DFT results

| Formula | Symmetry | System | Method | G0W0 hole density-of-states effective mass [mₑ] |
|---|---|---|---|---|
| TiHf₇O₁₆ | P1, triclinic | - | G0W0@r²SCAN, with spin-orbit coupling where it matters, at 300 K | 3.05 |
| MoY₂O₆ | Ccce, orthorhombic | start: r²SCAN, carriers: holes | G0W0@r²SCAN, with spin-orbit coupling where it matters, at 300 K | 9.05 |
| Ca₂GeTeO₇ | Imma, orthorhombic | start: r²SCAN, carriers: holes | G0W0@r²SCAN, with spin-orbit coupling where it matters, at 300 K | 3.17 |
| NbBiO₄ | C2/c, monoclinic | start: r²SCAN, carriers: holes | G0W0@r²SCAN, with spin-orbit coupling where it matters, at 300 K | 1.84 |
| Ir₄Sb₉As₃ | R3, rhombohedral | start: r²SCAN, carriers: holes | G0W0@r²SCAN, with spin-orbit coupling where it matters, at 300 K | 0.10 |
| AlCdMgBiTe₂ | Imm2, orthorhombic | - | G0W0@r²SCAN, with spin-orbit coupling where it matters, at 300 K | 1.18 |
| chalcopyrite ZnSiAs₂ | - | - | G0W0@r²SCAN, with spin-orbit coupling where it matters, at 300 K | 0.33 |
| Ba2In4AsP3 | P3m1 | start: r²SCAN, carriers: holes | G0W0@r²SCAN, with spin-orbit coupling where it matters, at 300 K | 0.21 |
| Ca2Ta2O7 | Fd-3m | - | G0W0@r²SCAN, with spin-orbit coupling where it matters, at 300 K | 4.15 |
| SnGa₂Te | I4̄2d, tetragonal | start: r²SCAN, carriers: holes | G0W0@r²SCAN, with spin-orbit coupling where it matters, at 300 K | 0.50 |
| ilmenite-type LiAsO₃ | - | - | G0W0@r²SCAN, with spin-orbit coupling where it matters, at 300 K | 14.44 |
| SiC | P6₃, hexagonal | start: r²SCAN, carriers: holes | G0W0@r²SCAN, with spin-orbit coupling where it matters, at 300 K | 1.56 |
| SnZrSi₂Se₆ | R3, rhombohedral | start: r²SCAN, carriers: holes | G0W0@r²SCAN, with spin-orbit coupling where it matters, at 300 K | 4.75 |
| AlGa₇Sb₄As₄ | P2, monoclinic | - | G0W0@r²SCAN, with spin-orbit coupling where it matters, at 300 K | 0.40 |
| MgAs₂O₄ | P4₂/mbc, tetragonal | start: r²SCAN, carriers: holes | G0W0@r²SCAN, with spin-orbit coupling where it matters, at 300 K | 4.59 |
| SnCa₂GeTe₄ | Pm, monoclinic | start: r²SCAN, carriers: holes | G0W0@r²SCAN, with spin-orbit coupling where it matters, at 300 K | 0.23 |